First-principles data

baddeleyite-type HfO2, La on the Hf site paired with In on the Hf site / r2SCAN meta-GGA / metastable double acceptor level (−1/−2) above Ev 0.68 eV